Compound  Symmetry  System  Theory  Result
KHI2  I4/mcm, #140  -  vdW-DF-cx  calculated band gap 3.91 eV
titanium vanadium carbide TiVC2  P63/mmc, #194  (11-20)-oriented surface, 6.0 Å thick film  SevenNet-l3i5 (machine-learned potential)  surface energy 2.45 J/m2